Computed values

Formula, Symmetry, Case, Theory, Remark, Result
α-cristobalite SiO2(101) terminated by 4.9 non-geminal single silanol groups per nm², -, "reaction O-VOCl2* + H2O → O-VOCl(OH)* + HCl (co-reactant's ligand exchange; following O-H* + VOCl3 → O-VOCl2* + HCl; the grafted V is bonded to one O of the surface), 1.63 nm² cell", transition-state theory on RPBE//r2SCAN+rVV10, r2SCAN+rVV10 missed its lab check on barriers; the products lie above the transition state, log10 of the rate in s⁻¹ per unoccupied site for gas-phase reactant at 1 Torr crossing the barrier at 100 °C -9.0; log10 of the rate in s⁻¹ per unoccupied site for gas-phase reactant at 1 Torr crossing the barrier at 200 °C -7.0; log10 of the rate in s⁻¹ per unoccupied site for gas-phase reactant at 1 Torr crossing the barrier at 300 °C -5.7; log10 of the rate in s⁻¹ per unoccupied site for gas-phase reactant at 1 Torr crossing the barrier at 400 °C -4.7; log10(k/s⁻¹) from the adsorbed state at 100 °C -1.8; log10(k/s⁻¹) from the adsorbed state at 200 °C 1.0
non-crystalline InGaZnO4, -, "O atom (of a hydroxyl; neighbours Zn at 2.04 Å (which has 4 O), Zn at 2.09 Å (5 O), In at 2.15 Å (6 O); H at 0.987 Å; 0.99 Å from the defect) at interstitial H (charge +1; as a hydroxyl; nearest metals Zn at 2.4 Å, Zn at 2.5 Å, Zn at 2.6 Å, In at 2.7 Å and Zn at 2.9 Å)", LAK on r2SCAN geometries, such values missed their lab check; a learned potential made the glass; includes a lasting rearrangement of the glass, ¹⁷O quadrupole coupling constant (C_Q) -5.41 MHz; electric-field-gradient (EFG) asymmetry η 0.56
Rh, Fm-3m, "Al_Rh-O_i pair, 108-site supercell, 3.22 Å apart, sharing 2 host neighbours, O beside 4 Rh", RPBE on rescaled r2SCAN geometries, "not checked against measurements; the interaction reaches far, so further shells and periodic images may matter", binding energy Eb (positive values indicate an attractive interaction) -0.047 eV
one Zn atom on free-standing monolayer GaSe with one Se vacancy in the upper face, -, -, RPBE on r2SCAN+rVV10 geometries, not checked against measurements; a lower state that displaces an atom of the sheet isn't counted, penetration barrier through the sheet from the most stable site 1.28 eV
"4-atom Ti cluster on CH3-terminated Si(111), with one CH3 per top-layer Si atom", -, lowest flat-lying form, r2SCAN+rVV10, "the flat form may be barely stable, or a saddle", minimum Ti-Ti interatomic distance in the cluster 1.88 Å; minimum distance to surface H atoms 2.28 Å; total Bader charge of the cluster 0.31 e; sum of the Hirshfeld spin moments of the cluster atoms 3.8 μ_B; cluster adhesion energy referenced to the unrelaxed gas-phase cluster in its supported shape (positive means bound) 1.20 eV
gaseous SbOBr3, -, name: tribromooxoantimony, ωB97M-V without VV10//ωB97X-D3(BJ), not checked against measurements, isotropic static electronic polarizability 16.3 Å³
amorphous InGaZnO_x (In/Ga/Zn molar ratio 1/3/6), -, "Ga atom (neighbours O at 1.81, 1.84, 1.87 and 1.88 Å; nearest metal Zn at 2.89 Å; 2.83 Å from the defect) at interstitial H (charge 0; as H on metal; nearest metals Zn at 1.7 Å, Zn at 1.7 Å, Ga at 2.8 Å, Zn at 2.8 Å and Zn at 3.1 Å)", r2SCAN meta-GGA, a learned potential made the glass; the structure isn't a minimum in HSE06; this form is never the stable one in HSE06, s-projected atomic spin population (PAW sphere) -0.002 electrons; atomic p spin population (PAW sphere) -0.003 electrons; atomic d spin population ρd within the PAW radius 0.001 electrons
c-BAs, -, "Ti interstitial (Ti_i), in the growth that favours it most, with chemical potentials relative to the elements of -2.88 eV for Ti", r2SCAN with HSE06 band edges, a lower state may be missing; not checked against measurements, "formation energy (charge +2, Fermi level at VBM) 5.37 eV; formation energy (charge +1, Fermi level at VBM) 5.65 eV; formation energy (charge 0, Fermi level at VBM) 6.90 eV; formation energy (charge -1, Fermi level at VBM) 8.51 eV; formation energy (charge -2, Fermi level at VBM) 10.89 eV; formation energy ΔEf with the Fermi level at the center of the bandgap 6.57 eV"
bare TiN(100), -, "reaction [C5H7O2]* + Hf(NMe2)4 → NMe2* + [C5H7O2]Hf(NMe2)3* (Hf(NMe2)4 = tetrakis(dimethylamido)hafnium) at a full inhibitor layer of acetylacetone (enol) (bound by Hacac → C5H7O2* + ½ H2; 3.4 per nm²), less one molecule per cell,, 1.78 nm² cell, gas at 10 Pa", transition-state theory on optB88-vdW//r2SCAN+rVV10, not checked against measurements; with estimated vibrations, "Arrhenius activation energy referenced to the adsorbed state at 250 °C 1.63 eV; decadic logarithm of the rate coefficient in s⁻¹ for reaction out of the adsorbed state at 250 °C -7.9; log10(forward TOF / s⁻¹) at 250 °C, without the back reaction -15.2"
HfO2 on (001)-oriented Si, -, O atom (bonded to 3 Hf at 2.04 to 2.12 Å; 2.7 Å from the defect's centre; 5.1 Å into the amorphous HfO2 from the interface) at an O vacancy (charge +2; 4.2 Å into the amorphous HfO2 from the interface) in a stack, PBEsol ΔSCF on HSE06 geometries, atoms' shifts narrowly missed their lab check; one small model of the interface; includes a wider rearrangement of the stack; atoms move off their sites; the defect has rebonded away from its first site; not converged with the cell's size, "O 1s CLS vs. the same atom with the defect absent 0.37 eV; initial-state contribution to the O 1s core-level shift relative to the same atom without the defect 0.41 eV; O 1s ΔBE, final-state part (with defect minus without, same atom) -0.04 eV"
Ti5Si3, P63/mcm, Cu substitutional on Si (CuSi), r2SCAN meta-GGA, -, Cu magnetic moment 0.0 μ_B; trace of the relaxation volume tensor -0.1 Å³; shortest Cu-Ti interatomic distance 2.57 Å; shortest Cu-Si interatomic distance 2.99 Å
"reconstruction of the clean β-phase Ga2O3 (010) face, after HF adsorption (7.3 molecules nm⁻²)", -, "reaction HF(g) → HF(surface, split or whole), 1.37 nm² cell", HSE06//r2SCAN+rVV10, "not checked against measurements; a rebuilt layer, which a real surface needn't reach", average reaction energy from zero to this coverage -1.56 eV; mean energy change of the reaction on going from 5.1 nm⁻² to this coverage -1.10 eV